{"compound": "gaseous ReF4⁺", "system": "cation of: rhenium tetrafluoride", "method": "ωB97M-V//ωB97X-D3(BJ)", "multiplicity of the electronic ground state": 3}
{"compound": "gaseous WOBr2", "method": "ωB97M-V//PBE0-D3(BJ)", "remark": "a ground state's spin is unsure", "ground-state spin multiplicity (2S+1)": 3}
{"compound": "gaseous PtS", "system": "name: platinum monosulfide", "method": "ωB97M-V//ωB97X-D3(BJ)", "multiplicity of the electronic ground state": 3}
{"compound": "gaseous Mo(C4H6)(CO)2⁺", "system": "cation of: (butadiene)dicarbonylmolybdenum", "method": "ωB97M-V//ωB97X-D3(BJ)", "remark": "a ground state's spin is unsure", "multiplicity of the electronic ground state": 2}
{"compound": "gaseous CoCl2(PH3)⁻", "system": "anion of: dichloro(phosphine)cobalt", "method": "ωB97M-V//ωB97X-D3(BJ)", "multiplicity of the electronic ground state": 3}
{"compound": "gaseous RhCl3", "method": "ωB97M-V//ωB97X-D3(BJ)", "remark": "a ground state's spin is unsure", "ground-state spin multiplicity (2S+1)": 1}
{"compound": "gaseous MoCp2Me", "system": "name: bis(cyclopentadienyl)(methyl)molybdenum", "method": "ωB97M-V//ωB97X-D3(BJ)", "multiplicity of the electronic ground state": 2}
{"compound": "gaseous Co(C2H4)", "system": "name: (ethylene)cobalt", "method": "ωB97M-V//ωB97X-D3(BJ)", "remark": "a ground state's spin is unsure; spin-contaminated", "multiplicity of the electronic ground state": 2}
{"compound": "gaseous CuH(acac)⁺", "system": "rearranged, cation of: (acetylacetonato)hydridocopper", "method": "ωB97M-V//ωB97X-D3(BJ)", "multiplicity of the electronic ground state": 1}
{"compound": "gaseous AlH(NH3)", "system": "name: amminehydridoaluminium", "method": "ωB97M-V//ωB97X-D3(BJ)", "multiplicity of the electronic ground state": 1}
{"compound": "gaseous CuHCl⁺", "system": "rearranged, cation of: chlorohydridocopper", "method": "ωB97M-V//ωB97X-D3(BJ)", "multiplicity of the electronic ground state": 1}
{"compound": "gaseous RuCl2(CO)3⁺", "system": "cation of: tricarbonyldichlororuthenium", "method": "ωB97M-V//ωB97X-D3(BJ)", "multiplicity of the electronic ground state": 2}
{"compound": "gaseous WF4Cl⁺", "system": "cation of: chlorotetrafluorotungsten", "method": "ωB97M-V//ωB97X-D3(BJ)", "multiplicity of the electronic ground state": 1}
{"compound": "gaseous W(HCOO)(OH)Cl2", "method": "ωB97M-V//ωB97X-D3(BJ)", "ground-state spin multiplicity (2S+1)": 3}
{"compound": "gaseous Ni(MeCp)F⁻", "system": "anion of: fluoro(methylcyclopentadienyl)nickel", "method": "ωB97M-V//ωB97X-D3(BJ)", "multiplicity of the electronic ground state": 2}
{"compound": "gaseous MoFCl4⁺", "system": "cation of: tetrachlorofluoromolybdenum", "method": "ωB97M-V//ωB97X-D3(BJ)", "multiplicity of the electronic ground state": 1}